4H-silicon carbide, Mg<sub>Si</sub>–B<sub>Si</sub> complex, S = 1 defect in 4H, Q = +1, occupying two Si_k sites, ~C1 symmetry; HSE06 (remark: such values missed their lab check; not corrected for spin contamination); D<sub>SS</sub> 1655 MHz; unsigned ZFS E value (electron spin dipolar term only) 219 MHz
C (Fd-3m), Be on C's site next to Be on C's site, charge 0, spin 1, about C3v symmetry; HSE06 (remark: such values missed their lab check; not corrected for spin contamination); D<sub>SS</sub> 1785 MHz; unsigned ZFS E value (electron spin dipolar term only) 0.00 MHz